Q: What does RPBE-D3//r2SCAN+rVV10 give for atomic H adsorbed on Si(110), with one H on each top Si atom (coverage 0.80 per nm², reacted: H2 (with H from the surface, unbound)) (remark: not checked against measurements; other products may be lower)?
A: The reactive adsorption energy from the gas (negative if exothermic) is -1.29 eV.